HSE06 gives the (100) surface of orthorhombic BaCaCdPAs in Cmc2$_{1}$, No. 36 (t$_{film}$ = 8.7 Å) a specific surface energy of 0.84 J/m2.

HSEsol predicts that the (110) surface of tetragonal InBN$_{2}$ in I-42d, No. 122 (t$_{film}$ = 7.9 Å) has an electron affinity (EA) of 3.78 eV.

r2SCAN gives the (10-10) surface of BaV2CoO8 in P-3 (13.4 Å film) an ionization potential of 7.28 eV.

r2SCAN predicts that a W-for-Cr substitution in hexagonal CrN$_{2}$ in P6$_{3}$/mmc, No. 194 (1 of 18 replaced) has a ΔE$_{sub}$ of 0.43 eV.

r²SCAN+D3(BJ) gives a neutral S vacancy (site 6 of 8) in Zr2WMoS8 in Pm (24-atom cell) a N(E) within ~0.4 eV of E$_{F}$ of 0.433 states/eV per atom.

HSE06 gives tetragonal Ag$_{8}$Sb in I4/mmm, No. 139 (remark: doubtful: it includes the strain energy of another functional's geometry) a heat of formation of 0.01 eV/atom.

PBEsol predicts that Cl substituting for N in w-BN in P63mc (1 in 36) (remark: doubtful) has a ΔE$_{sub}$ of 12.69 eV.

BLYP predicts that Br substituting for Cu in CuBC4N4 in P-43m (1 in 4) has a calculated largest E$_{g}$ near the Fermi energy of 1.923 eV and a calculated highest occupied to lowest unoccupied eigenvalue gap of 1.923 eV.

PBEsol predicts that tetragonal Zr$_{3}$In$_{2}$Al in P4/mmm, No. 123 has a N(E) within ~0.4 eV of E$_{F}$ of 0.698 states/eV per atom.

HSE06 predicts that tetragonal Cs$_{2}$CaCl$_{4}$ in I4/mmm, No. 139 has a V/N of 36.4 Å^3/atom.

r2SCAN predicts that a Sr-for-Ba substitution (4-fold site) in monoclinic Ba$_{3}$YSb$_{3}$ in C2/c, No. 15 (1 of 12 replaced) has a unit-cell parameter a of 10.68 Å, a unit-cell parameter b of 13.70 Å, a unit-cell parameter c of 8.623 Å, an average distance from the dopant site to its 4 nearest neighbors of 3.432 Å and a relative change in mean atomic volume of -0.782 %.

LDA predicts that the neutral Ge vacancy in tetragonal La$_{2}$AlGe$_{2}$ in P4/mbm, No. 127 (periodic cell with 30 atoms) has a N(E) within ~0.4 eV of E$_{F}$ of 0.489 states/eV per atom.